At the PBEsol on HSE06 geometries level, Co on Al's site in α-Al2O3 in R-3c (charge -1, spin 3/2, about C3 symmetry, nucleus: Co with 6 O at 1.97 to 2.14 Å, part of the defect and with the most spin) (remark: not checked against measurements) shows a quadrupole coupling eQVzz/h of ⁵⁹Co of 135 MHz.